Calculated properties

hydroxylated α-quartz SiO2(0001) (9.7 geminal silanols/nm²), etch step (*O)2SiF(OH) + HF(g) + H2O(g) → (*O)2SiF2 + H2O(g) + H2O(g) (HF replacing OH, with H2O as the proton's relay), 1.44 nm² supercell by r2SCAN+rVV10 (remark: this method missed its lab check on barriers) => energy barrier from the adsorbed reactants to the transition state 0.82 eV, ETS (relative to separated reactants) -0.30 eV, reverse barrier from the adsorbed products 0.80 eV, overall reaction barrier, taken as the greatest climb from any state to a later one on the energy profile including desorption 1.21 eV
Ge(111) with a full layer of H, one on each top Ge atom, etch step Br2(g) → Br (on a further Ge and a further Ge) + Br (on a further H), with the surface's Ge-Ge and Ge-H parted, which frees HBr (the first reaction of Br2 near the Ge-Ge back bond of (*Ge)GeBr3; once the site has reacted with 2 HBr), surface unit cell of 1.25 nm² by r2SCAN+rVV10 (remark: this method missed its lab check on barriers; a lower path may exist; another bond may react more easily; the saddle may be that of another motion) => intrinsic activation energy (relative to the adsorbed reactant) 0.97 eV, ETS relative to the separated reactants 0.53 eV, reverse barrier 0.43 eV, effective barrier, defined as the largest rise from any state to a later state 0.97 eV
β-Si3N4(0001) with NH2 at 6.0 × 10¹⁴ cm⁻² and NH at 6.0 × 10¹⁴ cm⁻², reaction N-H* + SiH3(NsBu2) → N-SiH3* + HNsBu2 (first ligand exchange; NsBu2 = di-sec-butylamido), 1.50 nm² surface cell by r2SCAN+rVV10 (remark: this method missed its lab check on barriers) => Ea (from the adsorbed state) 1.41 eV, energy of the transition state with respect to the infinitely separated reactants 0.77 eV, reverse barrier from the adsorbed products 1.41 eV, overall barrier for reaction and desorption, taken as the largest uphill energy difference from any earlier to any later state 1.41 eV
H/Si(100)-(2×1) with one H at each end of every dimer, reaction Si-H* + BEt3 → Si-BEt2* + C2H6 (ligand exchange on a hydrogen-ended surface), 1.18 nm² surface cell by HSE06-D3(BJ)//r2SCAN+rVV10 with a ωB97M-V cluster correction (remark: not checked against measurements) => Ea (from the adsorbed state) 1.12 eV, energy of the transition state with respect to the infinitely separated reactants 0.57 eV, reverse barrier from the adsorbed products 1.06 eV, overall barrier for reaction and desorption, taken as the largest uphill energy difference from any earlier to any later state 1.12 eV
H-terminated Si0.5Ge0.5(100)-(2×1) with one H per dimer atom, etch step (*Ge)(*Si)(*SiH)GeH + HF(g) → (*Ge)(*Si)GeHF + *SiH2 (HF breaking the Ge-Si dimer bond), initial Ge coordination: H 1.54, Si 2.40, Si 2.46, Ge 2.44 Å, 2.46 Å bond broken, cell area 1.22 nm² by RPBE//r2SCAN+rVV10 (remark: r2SCAN+rVV10 missed its lab check on barriers; one random arrangement of the alloy) => energy barrier from the adsorbed reactants to the transition state 1.45 eV, ETS (relative to separated reactants) 1.48 eV, reverse barrier 1.60 eV, overall Ea (max. rise from any state to a later state) 1.48 eV
hydroxylated α-Al2O3(0001), with 15.3 bridging OH per nm², reaction O-Zr(NEtMe)3* + H2O → O-Zr(NEtMe)2(OH)* + HNEtMe (co-reactant's ligand exchange; following O-H* + Zr(NEtMe)4 → O-Zr(NEtMe)3* + HNEtMe; the grafted Zr is bonded to one O and two OH of the surface), 1.37 nm² cell by rev-vdW-DF2//r2SCAN+rVV10 (remark: r2SCAN+rVV10 missed its lab check on barriers; a lower path may exist; the saddle covers only part of the step) => Ea (from the adsorbed state) 0.47 eV, energy of the transition state with respect to the infinitely separated reactants -0.15 eV, reverse barrier from the adsorbed products 0.50 eV